{"formula": "scheelite-type calcium molybdenum oxide", "case": "temperature: 300", "xc": "Boltzmann equation in the hybrid HSE06", "mean phonon thermal conductivity at room temperature from Boltzmann transport with the HSE06 hybrid functional [W m-1 K-1]": 2.89, "HSE06-BTE phonon thermal conductivity at room temperature, minimised over all directions [W m-1 K-1]": 2.67, "max/min LTC anisotropy at room temperature (DFT-HSE06 + BTE)": 1.12, "HSE06 mean relative line width of the phonon modes at room temperature from the Peierls-Boltzmann equation [%]": 2.78, "coherence (tunnelling) conductivity normalised to total κ_L at room temperature (HSE06 + BTE) [%]": 12.94, "experiment": "thermal conductivity 3.97 W/(m K) (298 K)"}
{"formula": "tetragonal Cd₂SnSiAs₄", "sg": "I4̄, No. 82", "case": "temperature: 300", "xc": "HSE06", "lattice thermal conductivity along the most conductive direction at room temperature from the Boltzmann transport equation with HSE06 [W m-1 K-1]": 7.05, "orientation-averaged phonon thermal conductivity at room temperature excluding phonon-isotope scattering (BTE with the HSE06 hybrid functional) [W m-1 K-1]": 6.98, "four-phonon scattering fraction for heat-carrying phonons at room temperature (BTE, HSE06) [%]": 12.7, "phonon mean-free-path at a normalised accumulated thermal conductivity of 0.5 at room temperature (Peierls–Boltzmann equation, HSE06) [nm]": 241.8, "a-axis lattice thermal conductivity at room temperature (BTE, HSE06) [W m-1 K-1]": 7.05, "b-axis lattice thermal conductivity at room temperature (HSE06, phonon BTE) [W m-1 K-1]": 7.05}
{"formula": "triclinic BiCoO(AsO₄)", "sg": "P1̄, No. 2", "xc": "r2SCAN+U", "ρ [g/cc]": 6.56, "decomposition energy ΔE_d (compound minus competing phases) [meV per atom]": -15}
{"formula": "orthorhombic barium yttrium oxide", "sg": "Pnma, No. 62", "xc": "r2SCANh", "remark": "without LO-TO splitting", "ω_max(Γ) [cm-1]": 581}